DFT results

CoGa₂GeNi₂ (space group Cmmm, #65) by r2SCAN -> volume 13.8 Å³ per atom
NdPdSb₂ (112) (space group P4/nmm, #129) by r2SCAN -> surface energy 0.85 J/m²
Sc₂Zr (space group Cmcm, #63) by r2SCAN, from the Fermi surface -> mean plasma frequency 2.81 eV
NASICON-type CaO₂₄P₆Ti₄ by r2SCAN -> formation energy -2.85 eV per atom
BrCuSeTe (space group P2₁/c, #14), temperature: 300 by r2SCAN+rVV10 -> lattice thermal conductivity along c at 300 K by the Boltzmann equation in r2SCAN 0.78 W/(m K)
AgO₃Ta (space group R3̄c, #167) by HSEsol -> formation energy -2.14 eV per atom
Ag₂O₂Zn (space group P4₁2₁2, #92), temperature: 900, bands: hse06, carriers: electrons, doping: 19 by phonons at Γ and the response to a field (r2SCAN) -> static permittivity, as AMSET was given it 10.7, polar phonon's effective energy 38 meV
MgO₅Si₂ (space group P1̄, #2) by HSE06 -> computed band gap 6.83 eV
BiRuIrTeSeS (space group P21) by HSE06 with spin-orbit coupling -> band gap with spin-orbit coupling in HSE06 0.60 eV, spin splitting at the valence edge in HSE06 387 meV, spin splitting at the conduction edge in HSE06 8 meV, linear coefficient of the conduction edge's spin splitting in HSE06 0.30 eV Å, share of Rashba's pattern in the conduction edge's spins in HSE06 6 %, share of the conduction edge's spins on one axis in HSE06 74 %
GeSeY₂ (space group R3̄m, #166) by r2SCAN, with independent particles -> film's extinction coefficient k at 365 nm 1.57, film's refractive index n at 365 nm 2.65
AlBa₃LaO₈Ti (space group Pc, #7) by r2SCAN -> net magnetic moment 0.00 μB per atom
B₄Mg₃O (space group P3m1, #156) by r2SCAN -> net magnetic moment 0.00 μB per atom
Ga₂LiPS₂ (010) (space group Cmc2₁, #36) by r2SCAN -> surface energy 0.27 J/m²
Cd3Zn17O20 (space group Pmm2) by HSE06 -> volume 12.5 Å³ per atom
Mn2Co7Ge3 (space group I4/mmm), (001) surface by r2SCAN -> surface energy 2.08 J/m²
AsCaIn₂Sb (space group P3̄m1, #164) by HSE06+D3 -> computed band gap 0.29 eV
Bi₃Nb₃O₁₄Te (space group R3, #146) by r2SCAN -> formation energy -2.01 eV per atom
marcasite-type OsSb₂ by r2SCAN -> shear modulus 99 GPa, Young's modulus 240 GPa
Sc4ON3 (space group Pm-3m) by r2SCAN -> contrast of the reflectance between polarisations at 555 nm 0 points
CaY4PtAu9 (space group I4mm) by r2SCAN -> resistivity at 300 K of a square wire 8 nm wide in r2SCAN 29.5 μΩ cm
O₆Pt₂Sn (space group C2/m, #12), temperature: 300 by HSE06 -> lattice thermal conductivity in its best direction at 300 K by the Boltzmann equation in HSE06 113.25 W/(m K), mean lattice thermal conductivity with one isotope of each element at 300 K by the Boltzmann equation in HSE06 61.45 W/(m K), share of the heat-carrying phonons' scattering that is by four-phonon collisions at 300 K by the Boltzmann equation in HSE06 6.2 %, free path beyond which half of the heat is carried at 300 K by the Boltzmann equation in HSE06 127.0 nm, lattice thermal conductivity along a at 300 K by the Boltzmann equation in HSE06 39.20 W/(m K), lattice thermal conductivity along b at 300 K by the Boltzmann equation in HSE06 113.25 W/(m K)
CuLi₄Nb₅O₁₀ (space group P6̄m2, #187) by r2SCAN+U -> bulk modulus 170 GPa
Ni₉O₁₀Zn (space group P1̄, #2) by r2SCAN+U -> shear modulus 104 GPa, Young's modulus 267 GPa
Cs7NbBi4 (space group Pmn21) by r2SCAN -> net magnetic moment 0.00 μB per atom
Li₂NbO₄Ta (100) (space group Pmma, #51) by r2SCAN (remark: may be polar) -> surface energy 2.20 J/m²
In₄NiPr (space group Cmcm, #63) by r2SCAN -> Fermi velocity 6.23 10⁵ m/s
chalcopyrite AgS₂Tl by r2SCAN+rVV10 -> volume 25.3 Å³ per atom
IrO₁₆Ru₇ (space group Immm, #71) by r2SCAN -> density 7.62 g/cm³, energy above competing phases 0 meV/atom, cohesive energy 5.19 eV/atom, states at Fermi level 0.35 per eV per atom
Be₄LiPd (space group F4̄3m, #216) by r2SCAN -> volume 9.6 Å³ per atom
Al₃GaMgTc (space group P6₃22, #182) by r2SCAN -> cohesive energy 3.74 eV/atom, states at Fermi level 0.269 per eV per atom
O₄₄Sn₂₃ (space group P2/m, #10) by r2SCAN -> volume 12.7 Å³ per atom
SSeZr (space group P3m1, #156) by r2SCAN+rVV10 -> net magnetic moment 0.00 μB per atom